First-principles data

CuRh₂Te₄ in Fd3̄m, #227 | r²SCAN | bulk modulus: 82 GPa
Nd₂CuTe₄ in P2₁, #4 | r²SCAN | density: 6.88 g/cm³ | energy above competing phases: 31 meV/atom | states at Fermi level: 0.07 per eV per atom
CTe2 in I-42d, no spin | r²SCAN+rVV10 | density: 6.02 g/cm³ | cohesive energy: 3.30 eV/atom | states at Fermi level: 0.063 per eV per atom
PdSn₃ in Cmce, #64 | r²SCAN | formation energy: -0.20 eV/atom
Ga₄Bi₃As(100) slab in P4̄3m, #215 | r²SCAN+rVV10 | surface energy: 0.64 J/m2
CaV₂O₄ in I4₁/a, #88 | r²SCAN | formation energy: -2.80 eV/atom
Cu₅S₄ in I4̄2m, #121 | r²SCAN+rVV10 | volume: 16.1 Å³/atom
CaRuO₃(121) slab in Pnma, #62 | r²SCAN | surface energy: 1.43 J/m2